formula	method	remark	hopping rate per path in the easiest direction at 25 °C [s⁻¹]	hopping rate per path in the easiest direction at 100 °C [s⁻¹]	hopping rate per path in the easiest direction at 250 °C [s⁻¹]	hopping rate per path in the easiest direction at 400 °C [s⁻¹]
lone Co adatom on the Bi-alloyed Cu(100) surface, with Bi in 25% of top-layer sites	transition-state theory on PBEsol with r2SCAN+rVV10's prefactor	not checked against measurements; the adatom is metastable, as it's lower once it enters or rearranges the surface; the added element's arrangement is assumed	3500	220000	2.5e+07	3.4e+08
a single Mn adatom on Ir(110)	transition-state theory on r2SCAN+rVV10 with PBEsol's prefactor	this method missed its lab check on barriers; the program warned about an electronic state; the slab's magnetism may be an artefact	120000	3.7e+06	1.8e+08	1.5e+09